r2SCAN meta-GGA run on Ni2AlSi [P4/mmm, no. 123] finished: formation energy = -0.5 eV per atom
r2SCAN meta-GGA run on Cu3Ge [Imm2, no. 44] finished: formation energy = 0.1 eV per atom
r2SCAN meta-GGA run on RuPd [P4/nmm, no. 129] finished: formation energy = 0.1 eV per atom
r2SCAN+rVV10 run on BaPdCl5 [Immm, no. 71] finished: formation energy = -1.7 eV per atom
r2SCAN meta-GGA run on Fe2Pd3Pt [Cmmm, no. 65] finished: formation energy = -0.2 eV per atom
r2SCAN+rVV10 run on P2Te4O13 [P21/c] finished: formation energy = -1.6 eV per atom [observed: Te8O10(PO4)4 (phase not stated): formation enthalpy -5844 kJ/mol (298 K)]
r2SCAN meta-GGA run on Mg4NiGa [I4/mcm, no. 140] finished: formation energy = -0.1 eV per atom
r2SCAN+U+rVV10 run on CsNaMnBr4 [P21/m, no. 11] finished: formation energy = -1.6 eV per atom
r2SCAN+rVV10 run on Rb3AuH [P21/m, no. 11] finished: formation energy = -0.1 eV per atom
r2SCAN meta-GGA run on Sr6Pd3Pt [P21/m] finished: formation energy = -0.5 eV per atom
r2SCAN+rVV10 run on C4H5O3F3 [P-1, no. 2] finished: formation energy = -1.0 eV per atom
r2SCAN meta-GGA run on ThRu2P2 [Pnma] finished: formation energy = -1.1 eV per atom
r2SCAN meta-GGA run on Pa2ScB6C3 [P6/mmm, no. 191] finished: formation energy = -0.7 eV per atom
r2SCAN meta-GGA run on LaInAl3 [Imma] finished: formation energy = -0.4 eV per atom
r2SCAN+rVV10 run on Ba3Y3ScSe8 [R-3m] finished: formation energy = -2.2 eV per atom
r2SCAN+rVV10 run on Hg2Cl5 [C2/c, no. 15] finished: formation energy = -0.7 eV per atom